Simulation summary

Calculations on Ta₂Pd₃ [No. 139] with r²SCAN yield a volume of 15.9 Å³ per atom.
Calculations on SrNi₂Ge₂ [No. 139] with r²SCAN yield a bulk modulus of 71 GPa.
With r²SCAN, we obtain for Sc₃Zn₃N [No. 227] a shear modulus of 84 GPa and a Young's modulus of 202 GPa.
With RPBE, we obtain for the (106) surface of NbGa2 [I41/amd] (slab: large) an adsorption energy of H by RPBE of -0.55 eV, an adsorption energy of N by RPBE of -1.48 eV and an adsorption energy of H less that of N by RPBE of 0.926 eV.
Calculations on the (221) SrLaAl₃O₇ surface [No. 35] with r²SCAN yield a surface energy of 1.35 J/m².
Calculations on the (100) surface of CaSn3 [Pm-3m] with r²SCAN yield a surface energy of 0.54 J/m².
With r²SCAN, we obtain for the (114) MnPt₄Cu₃ surface [No. 139] a work function of 5.10 eV.
With r2SCAN+rVV10, we obtain for Cu₂HgSnS₄ [No. 82] a magnetic moment of 0.00 μB per atom.
Calculations on the point defect Se_Br in tin(IV) bromide [No. 14] with r2SCAN+rVV10, against HSE06's band edges yield a defect's deepest level, from the nearer band edge of 1.51 eV, a defect's donor level, below the conduction-band bottom of 2.61 eV and a dopant acceptor level above the valence-band top of 2.14 eV.
With HSE, we obtain for Sr₈V₆O₁₉ [No. 47] a theoretical band gap of 0.00 eV.
Calculations on Sc₄Te₂Se₃ [No. 12] with r²SCAN yield a shear modulus of 39 GPa and a Young's modulus of 97 GPa.
With HSE06 with spin-orbit coupling where it matters, we obtain for Ti₂SnO₆ [No. 136] an electron effective mass of 1.16 electron masses.
With r²SCAN, we obtain for LuZrCo₄B₄ [No. 123] an elongation of the equilibrium shape of 1, a flatness of the equilibrium shape of 1.31, a share of the equilibrium shape on its main form of face of 31 %, a mean surface energy of the equilibrium shape of 2.64 J/m², a formation energy of a 5 nm particle of -0.346 eV per atom and a sphericity of the equilibrium shape of 0.95.
With r²SCAN, we obtain for a single zirconium impurity atom in alpha-diniobium carbide [No. 62] a heat of solution of Zr of -0.19 eV, a heat of solution of Zr at saturation of 0.42 eV and a change of volume by one atom of Zr of 3.8 Å³.
With r²SCAN, we obtain for LuZn15Ge16P32 [I-4] a magnetic moment of 0.00 μB per atom.
Calculations on Mg₃Ga₂Se₆ [No. 146] with r²SCAN yield a magnetic moment of 0.00 μB per atom.